First-principles data

When copper tantalum telluride (Cu₃TaTe₄) (P4̄3m) is calculated with r²SCAN+rVV10, the hydrogenic donor binding energy is 175.7 meV, the aB* of a hydrogen-like donor is 4.4 Å and the ε_static (point-charge screening) is 9.2.
We ran DFT-r2SCAN on Ga27As26N (P1) and found that its magnetic moment per atom is 0.00 μB/atom.
We ran DFT-r2SCAN on a single boron impurity atom in hexagonal WC and found that its solution energy of B on the C site is 0.39 eV, its E_sol(B_C) at the solubility limit is 1.15 eV and its relaxation volume of B on the C site is 1.8 Å3.
In the lab, Ga2GeO5 (Pnnm) shows a density of 4.98 g/cm³. When Ga₂GeO₅ (Cmcm) is calculated with DFT-r2SCAN, the mass density is 5.64 g/cm³, the energy relative to competing phases is 55 meV/atom and the cohesive energy Ec is 4.86 eV atom⁻¹.
When yttrium silicide (Y₃Si₂) (P4/mbm) is calculated with DFT (LDA), the volume is 22.4 Å3/atom.
When barium nickel silicide (BaNiSi₂) (Cmcm) is calculated with DFT-r2SCAN, the volume is 20.1 Å3/atom.
When intermetallic Zr₅Pb₃Sn (P6₃/mcm) is calculated with DFT-r2SCAN, the mass density is 9.57 g/cm³, the energy relative to competing phases is -6 meV/atom, the cohesive energy Ec is 4.91 eV atom⁻¹ and the total DOS at the Fermi energy is 0.49 per eV per atom.
When the (110) surface of Ca8HfTi7O24 (I4/m) is calculated with DFT-r2SCAN, the surface energy is 1.16 J m-2.